amorphous SiO2, one Xe atom, at one cell's bottleneck, in a ring of 9 Si and 9 O atoms, centred 2.21 Å from the nearest atom of the undisturbed glass, closest contact Xe to O 2.81 Å by r2SCAN+rVV10 (remark: not checked against measurements; a learned potential made the glass) -> energy barrier for permeation from the gas phase to the highest saddle point on the most favourable path through the glass 2.40 eV, migration energy Em (deepest site to the peak of the lowest-barrier path across the glass) 2.85 eV, zero-point energy correction to the permeation barrier 0.02 eV
amorphous SiOCN with 11% H (modelled as Si40O40N18C10H14), one NH3 molecule by PBE0-D3(BJ) on r2SCAN+rVV10 geometries (remark: not checked against measurements; the glass is a bond-switching model) -> median Ea for permeation (highest transition state on the easiest route through the glass vs. the free gas, n = 5 cells) 0.37 eV, 5-cell median of the bottleneck energy on the easiest diffusion path through the glass, relative to the most stable site 1.17 eV
phosphosilicate glass (PSG) with P:Si = 1:8 (Si32P4O74 model), one CH4 molecule, at the migration bottleneck of one glass model, inside a ring with 7 Si, 2 P and 9 O members, centred 1.8 Å from the nearest atom before gas insertion, tightest contact 2.02 Å from guest H to host O by r2SCAN+rVV10 (remark: not checked against measurements; the glass is a bond-switching model) -> energy barrier for permeation from the gas phase to the highest saddle point on the most favourable path through the glass 1.63 eV, migration energy Em (deepest site to the peak of the lowest-barrier path across the glass) 1.95 eV, zero-point energy correction to the permeation barrier 0.16 eV
methyl-terminated OSG (SiCOH) with Me/Si ≈ 0.67 (Si27C18O45H54 cell), one CO2 molecule, in the limiting constriction of one cell, whose centre lies 1.99 Å from the nearest atom of the undistorted network, shortest contact 2.29 Å for O···H by r2SCAN+rVV10 (remark: not checked against measurements; the glass is a bond-switching model; one of the path's saddles is unconfirmed, so the barrier may be too low; a lower path may be missing) -> energy barrier for permeation from the gas phase to the highest saddle point on the most favourable path through the glass -0.03 eV, migration energy Em (deepest site to the peak of the lowest-barrier path across the glass) 0.38 eV, zero-point energy correction to the permeation barrier 0.03 eV
glassy Si4O5N2, one Xe atom by rev-vdW-DF2 on r2SCAN+rVV10 geometries (remark: not checked against measurements; a learned potential made the glass) -> median Ea for permeation (highest transition state on the easiest route through the glass vs. the free gas, n = 5 cells) 4.33 eV, 5-cell median of the bottleneck energy on the easiest diffusion path through the glass, relative to the most stable site 4.44 eV
glassy Si2N2O, one Kr atom, within a ring of 6 Si, 3 N and 3 O at a single cell's bottleneck, centred 1.46 Å from the nearest atom of the undeformed glass, tightest contact 2.24 Å between Kr and Si by PBE0-D3(BJ) on r2SCAN+rVV10 geometries (remark: not checked against measurements; a learned potential made the glass; bonds of the glass change) -> energy barrier for permeation from the gas phase to the highest saddle point on the most favourable path through the glass 7.41 eV
fluorosilicate glass (SiOF) with 7% F (modelled as Si36F8O68), one Ne atom, at one cell's bottleneck, centred 2.44 Å from the nearest atom of the undisturbed glass, closest contact Ne to F 2.61 Å by r2SCAN on r2SCAN+rVV10 geometries (remark: not checked against measurements; the glass is a bond-switching model; the top is approximate, as no saddle converged) -> energy barrier for permeation from the gas phase to the highest saddle point on the most favourable path through the glass 0.06 eV, migration energy Em (deepest site to the peak of the lowest-barrier path across the glass) 0.13 eV
amorphous hydrogenated silicon carbonitride (a-SiCN:H) containing 21 at.% hydrogen (Si46N32C26H28 model), one CO molecule, one cell's bottleneck, 11 Si/7 C/4 N ring, center 1.87 Å from nearest pristine-glass atom, min. contact 2.07 Å (O–H) by r2SCAN on r2SCAN+rVV10 geometries (remark: not checked against measurements; the glass is a bond-switching model; for the intact gas, which may also react with the glass) -> energy barrier for permeation from the gas phase to the highest saddle point on the most favourable path through the glass 0.77 eV
amorphous Si28B6P4O75 (BPSG, 3 B : 2 P : 14 Si), one Ar atom by PBE0-D3(BJ) on r2SCAN+rVV10 geometries (remark: not checked against measurements; the glass is a bond-switching model) -> median Ea for permeation (highest transition state on the easiest route through the glass vs. the free gas, n = 5 cells) 1.12 eV, 5-cell median of the bottleneck energy on the easiest diffusion path through the glass, relative to the most stable site 1.25 eV
amorphous SiO2 with one OH group per six Si atoms (Si36O75H6 model), one H2 molecule, at one supercell's bottleneck, ringed by 12 Si and 12 O atoms and centred 2.43 Å from the nearest atom of the empty host, with a closest H–O contact of 2.40 Å by r2SCAN on r2SCAN+rVV10 geometries (remark: not checked against measurements; the glass is a bond-switching model) -> energy barrier for permeation from the gas phase to the highest saddle point on the most favourable path through the glass 0.15 eV, migration energy Em (deepest site to the peak of the lowest-barrier path across the glass) 0.20 eV
glassy Ta2O5, one H2 molecule, at one supercell's bottleneck, ringed by 8 Ta and 8 O atoms and centred 1.5 Å from the nearest atom of the empty host, with a closest H–O contact of 1.86 Å by PBE0-D3(BJ) on r2SCAN+rVV10 geometries (remark: not checked against measurements; a learned potential made the glass; bonds of the glass change; a lower path may be missing; the top is approximate, as no saddle converged) -> energy barrier for permeation from the gas phase to the highest saddle point on the most favourable path through the glass 0.91 eV, migration energy Em (deepest site to the peak of the lowest-barrier path across the glass) 1.02 eV
glassy Al2SiO5, one Ar atom by r2SCAN+rVV10 (remark: not checked against measurements; a learned potential made the glass) -> median Ea for permeation (highest transition state on the easiest route through the glass vs. the free gas, n = 5 cells) 2.92 eV, zero-point-corrected permeation barrier (maximum along the most favorable pathway through the glass, referenced to the isolated gas-phase species, median of 5 simulation cells) 2.96 eV
glassy HfO2, one Ar atom by r2SCAN+rVV10 (remark: not checked against measurements; a learned potential made the glass; in some cells a lower path may be missing) -> median Ea for permeation (highest transition state on the easiest route through the glass vs. the free gas, n = 5 cells) 5.18 eV, zero-point-corrected permeation barrier (maximum along the most favorable pathway through the glass, referenced to the isolated gas-phase species, median of 5 simulation cells) 5.22 eV, 5-cell median of the bottleneck energy on the easiest diffusion path through the glass, relative to the most stable site 3.60 eV, ZPVE-corrected diffusion energy barrier (top of the easiest percolation path through the glass, lowest-energy site taken as zero, median over 5 cells) 3.60 eV
organosilicate glass (SiCOH) with CH3/Si = 1/3 (Si30C10O55H30 model), one CO molecule, in the limiting constriction of one cell, whose centre lies 0.71 Å from the nearest atom of the undistorted network, shortest contact 2.41 Å for C···H by rev-vdW-DF2 on r2SCAN+rVV10 geometries (remark: not checked against measurements; the glass is a bond-switching model; the gas only turns or shifts at the saddle; a lower path may be missing) -> energy barrier for permeation from the gas phase to the highest saddle point on the most favourable path through the glass 0.66 eV, migration energy Em (deepest site to the peak of the lowest-barrier path across the glass) 0.91 eV
a-SiC:H with 42 at.% H (modeled as Si40C44H60), one HF molecule, one supercell's bottleneck, ring window of 12 Si + 12 C atoms, centered 1.52 Å from the nearest atom of the guest-free host, minimum contact distance d(H–H) = 1.15 Å by r2SCAN+rVV10 (remark: not checked against measurements; the glass is a bond-switching model) -> energy barrier for permeation from the gas phase to the highest saddle point on the most favourable path through the glass 0.72 eV, migration energy Em (deepest site to the peak of the lowest-barrier path across the glass) 1.09 eV, zero-point energy correction to the permeation barrier 0.06 eV
bridged organosilica glass (SiCOH) with 25% CH2 and 75% O bridges (simulated as Si32C16O48H32), one HCl molecule, at the migration bottleneck of one glass model, inside a ring with 9 Si, 3 C and 6 O members, centred 2.11 Å from the nearest atom before gas insertion, tightest contact 1.87 Å from guest H to host O by PBE0-D3(BJ) on r2SCAN+rVV10 geometries (remark: not checked against measurements; the glass is a bond-switching model; the top is approximate, as no saddle converged) -> energy barrier for permeation from the gas phase to the highest saddle point on the most favourable path through the glass 0.63 eV, migration energy Em (deepest site to the peak of the lowest-barrier path across the glass) 1.10 eV